DFT results

Crystal, Space group, System, Theory, Remark, Result
monoclinic InGaZnO4, "P2/m, #10", "substitutional aluminum on the gallium site paired with substitutional nitrogen on the oxygen site, ordered cation distribution, stable (not metastable) configuration for each charge state", r²SCAN, the pair may not be bound; its two charges lie on unlike sites or axes; not checked against measurements, E(2+/0) - E_VBM 0.05 eV; pressure coefficient of ε(+2/0) − EV -35 meV/GPa; ∂(E_CBM − ε(+2/0))/∂P 54 meV/GPa
amorphous SiO2 with 4.1 OH per nm², -, "dimethylbis(methylcyclopentadienyl)hafnium adsorbed on a full inhibitor layer of bis(dimethylamino)dimethylsilane (bound by SiMe2(NMe2)2 + H* → SiC4H12N* + C2H7N; 2.1 per nm²), less one molecule per cell,, 1.45 nm² cell, gas at 10 Pa", transition-state theory on HSE06-D3(BJ)//r2SCAN+rVV10, not checked against measurements; one patch of a glass that a learned potential made; the reference layer relaxed to a lower form; the slab has a lower form; with estimated vibrations, "log10 of the equilibrium site occupancy (fraction of sites) by the intact molecule at 250 °C, neglecting reactions -5.5"